[PBEsol on HSE06 geometries] α-Al2O3 in R-3c, C on O's site next to Y on Al's site, charge 0, spin 1, about C1 symmetry, nucleus: O with 4 Al at 1.85 to 1.99 Å, 2.63 Å from the atom with the most spin: isotropic hyperfine parameter a for ¹⁷O = -9.62 MHz, A_dip(¹⁷O) (A∥ = A_iso + 2A_dip) = -4.76 MHz, CQ(¹⁷O) = 2.22 MHz, atomic spin population (Voronoi partitioning) = 0.058 electrons
[PBEsol on HSE06 geometries] m-HfO2, complex of a sulfur dopant on an oxygen site and a lanthanum dopant on a hafnium site, charge 0, spin 1/2, on the O site with 3 Hf at a mean 2.08 Å, about C1 symmetry, nucleus: O with 3 Hf at 2.10 to 2.15 Å, 2.55 Å from the atom with the most spin (remark: this charge is never the stable one): isotropic hyperfine parameter a for ¹⁷O = -8.63 MHz, A_dip(¹⁷O) (A∥ = A_iso + 2A_dip) = -8.05 MHz, atomic spin population (Voronoi partitioning) = 0.052 electrons